Calculations on a (101) slab of Nb2Cu intermetallic (space group I4/mcm, tetragonal) (5.7 Å slab) with r2SCAN yield a near-Fermi-level density of states (DOS, window half-width ≈ 0.2 eV) of 1.121 states/eV per atom.

With PBEsol, we obtain for a (010) slab of hafnium zirconium nitride (HfZrN2) (space group C2/m, monoclinic) (7.9 Å slab) a near-Fermi-level density of states (DOS, window half-width ≈ 0.2 eV) of 0.582 states/eV per atom.

With vdW-DF-C09, we obtain for CaCu2Al (space group R-3m) a near-Fermi-level density of states (DOS, window half-width ≈ 0.2 eV) of 0.433 states/eV per atom and an average v_F of 7.463 10⁵ m/s.

With HSE06, we obtain for the (101) surface of Mn2Pd3 (space group I4/mmm) (9.0 Å film) (remark: not the ground state) a near-Fermi-level density of states (DOS, window half-width ≈ 0.2 eV) of 0.270 states/eV per atom, a spin polarization around the Fermi energy of -17.08 % and a largest local magnetic moment (spin contribution) of 4.533 Bohr magnetons.

With r2SCAN+SOC, we obtain for lanthanum titanium antimonide (LaTiSb2) (space group P4/nmm, tetragonal) a near-Fermi-level density of states (DOS, window half-width ≈ 0.2 eV) of 0.715 states/eV per atom.

Calculations on a (001) film of NiPt (about 8 Å thick, with Fe for the outermost Ni) with HSE06 (remark: doubtful: the cells may be in different spin or electronic states, so their differences needn't come from the stated change) yield a near-Fermi-level density of states (DOS, window half-width ≈ 0.2 eV) of 0.441 states/eV per atom, a spin polarization around the Fermi energy of -56.88 % and a largest local magnetic moment (spin contribution) of 3.642 Bohr magnetons.

With GAM, we obtain for the (11-20) surface of CoAgAl2 (space group P-3m1) (8.5 Å film) a near-Fermi-level density of states (DOS, window half-width ≈ 0.2 eV) of 0.637 states/eV per atom, a spin polarization around the Fermi energy of -39.75 % and a largest local magnetic moment (spin contribution) of 1.372 Bohr magnetons.

With HSE06, we obtain for the (110) surface of Ti6C5 (space group C2/m) (4.4 Å film) a near-Fermi-level density of states (DOS, window half-width ≈ 0.2 eV) of 0.539 states/eV per atom.

With r2SCAN+D3(BJ)+SOC, we obtain for the (110) surface of NbAu4 (space group I4/m) (13.5 Å film) a near-Fermi-level density of states (DOS, window half-width ≈ 0.2 eV) of 0.545 states/eV per atom.

Calculations on a sheet of NbMoSe4 (space group C2/m) (3 layers) with rVV10 yield a near-Fermi-level density of states (DOS, window half-width ≈ 0.2 eV) of 0.665 states/eV per atom.

With HSE06, we obtain for the (11-20) surface of VPd2Au (space group R3m) (4.1 Å film) (remark: doubtful) a near-Fermi-level density of states (DOS, window half-width ≈ 0.2 eV) of 0.543 states/eV per atom.

Calculations on a (10-10) slab of GdCuIn intermetallic (space group P-62m, hexagonal) (6.4 Å slab) with PBEsol yield a near-Fermi-level density of states (DOS, window half-width ≈ 0.2 eV) of 1.427 states/eV per atom, a spin polarization around the Fermi energy of -34.74 % and a largest local magnetic moment (spin contribution) of 7.030 Bohr magnetons.

With vdW-DF-C09, we obtain for the (010) surface of MgY3Pd2CuAl2 (space group Amm2) (12.3 Å film) a near-Fermi-level density of states (DOS, window half-width ≈ 0.2 eV) of 0.672 states/eV per atom.

Calculations on BaPtZn3 intermetallic (space group Cmc21, orthorhombic) with r2SCAN+SOC yield a near-Fermi-level density of states (DOS, window half-width ≈ 0.2 eV) of 0.496 states/eV per atom.

Calculations on a (110) slab of Ba2ZnIn intermetallic (space group Fm-3m, cubic) (5.8 Å slab) with AM05 yield a near-Fermi-level density of states (DOS, window half-width ≈ 0.2 eV) of 1.081 states/eV per atom.

Calculations on a (11-20) slab of Nb4AlC2As (space group P-6m2, hexagonal) (4.8 Å slab) with AM05 yield a near-Fermi-level density of states (DOS, window half-width ≈ 0.2 eV) of 0.635 states/eV per atom.

Calculations on Nb2MoGa2 intermetallic (space group P4/mbm, tetragonal) with PBEsol yield a near-Fermi-level density of states (DOS, window half-width ≈ 0.2 eV) of 0.358 states/eV per atom.

With r2SCAN, we obtain for a (010) slab of MnCr2TeO8 (space group Cmmm, orthorhombic) (9.6 Å slab) (remark: not the ground state) a near-Fermi-level density of states (DOS, window half-width ≈ 0.2 eV) of 0.174 states/eV per atom, a spin polarization around the Fermi energy of 100 % and a largest local magnetic moment (spin contribution) of 3.132 Bohr magnetons.

With rev-vdW-DF2, we obtain for CePtSi (space group I41md) a near-Fermi-level density of states (DOS, window half-width ≈ 0.2 eV) of 1.814 states/eV per atom.

With r2SCAN+rVV10, we obtain for a freestanding sheet of manganese telluride (MnTe2) (space group P-3m1, trigonal) (3L) a near-Fermi-level density of states (DOS, window half-width ≈ 0.2 eV) of 0.355 states/eV per atom, a spin polarization around the Fermi energy of 64.90 %, a largest local magnetic moment (spin contribution) of 3.773 Bohr magnetons and an orbital contribution to the magnetic moment of the most magnetic element of 0.060 Bohr magnetons.

Calculations on a (100) slab of ScPtIn2 intermetallic (space group I4/mmm, tetragonal) (11.2 Å slab) with PBEsol yield a near-Fermi-level density of states (DOS, window half-width ≈ 0.2 eV) of 0.555 states/eV per atom.

With r2SCAN, we obtain for Cu8Sn intermetallic (space group I4/mmm, tetragonal) (remark: doubtful) a near-Fermi-level density of states (DOS, window half-width ≈ 0.2 eV) of 0.261 states/eV per atom.

Calculations on the (110) surface of LaY4Au5 (space group P4/mmm) (10.0 Å film) with HSE06 (remark: doubtful) yield a near-Fermi-level density of states (DOS, window half-width ≈ 0.2 eV) of 0.740 states/eV per atom.

With r2SCAN, we obtain for the (11-20) surface of LiReO3 (space group R3c) (5.1 Å film) a near-Fermi-level density of states (DOS, window half-width ≈ 0.2 eV) of 0.344 states/eV per atom.

With vdW-DF-cx, we obtain for a (100)-oriented slab of barium iron silicide (BaFeSi3) (roughly 8 angstroms thick, using the ordered phase's crystallographic axes, outermost iron atoms replaced by copper) a near-Fermi-level density of states (DOS, window half-width ≈ 0.2 eV) of 0.478 states/eV per atom.

With HISS, we obtain for a (010) slab of Ca6PdAu5 intermetallic (space group Cmmm, orthorhombic) (22.6 Å slab) a near-Fermi-level density of states (DOS, window half-width ≈ 0.2 eV) of 0.525 states/eV per atom.

With r2SCAN+rVV10, we obtain for the (10-10) surface of CoAl6Ge2 (space group P-62m) (23.0 Å film) a near-Fermi-level density of states (DOS, window half-width ≈ 0.2 eV) of 0.251 states/eV per atom.

With PBEsol, we obtain for a (100) slab of scandium gallium oxide (Sc4Ga2O) (space group I4/mmm, tetragonal) (8.4 Å slab) a near-Fermi-level density of states (DOS, window half-width ≈ 0.2 eV) of 0.841 states/eV per atom.

Calculations on yttrium scandium telluride (YSc2Te4) (space group C2/m, monoclinic) with OFR2 yield a near-Fermi-level density of states (DOS, window half-width ≈ 0.2 eV) of 0.519 states/eV per atom.

Calculations on a (001) slab of La2In intermetallic (space group Pnma, orthorhombic) (4.9 Å slab) with BLYP yield a near-Fermi-level density of states (DOS, window half-width ≈ 0.2 eV) of 1.556 states/eV per atom.

Calculations on AgAl8 intermetallic (space group I4/mmm, tetragonal) with r2SCAN+SOC yield a near-Fermi-level density of states (DOS, window half-width ≈ 0.2 eV) of 0.308 states/eV per atom.

Calculations on a (100) slab of Rh4CoNi5 intermetallic (space group C2/m, monoclinic) (12.8 Å slab) with r2SCAN yield a near-Fermi-level density of states (DOS, window half-width ≈ 0.2 eV) of 0.895 states/eV per atom, a spin polarization around the Fermi energy of -60.42 % and a largest local magnetic moment (spin contribution) of 2.215 Bohr magnetons.